Task: estimate the r2SCAN with HSE06 band edges result for V on Ga's site in GaVO4 (space group Cmcm).
Answer: transition level above valence band (+2/+1) 1.21 eV, transition level below conduction band (+2/+1) 3.55 eV, transition level above valence band (+1/0) 2.45 eV, transition level below conduction band (+1/0) 2.31 eV, transition level above valence band (0/-1) 3.70 eV and transition level below conduction band (0/-1) 1.06 eV

Task: estimate the PBE0 result for Sc on Al's site next to a vacancy of Al in wurtzite AlN (space group P63mc) (remark: Sc_Al–v_Al can rearrange into a lower defect).
Answer: transition level above valence band (+1/0) 1.32 eV, transition level above valence band (0/-1) 2.16 eV, transition level above valence band (-1/-2) 2.81 eV and transition level above valence band (-2/-3) 3.15 eV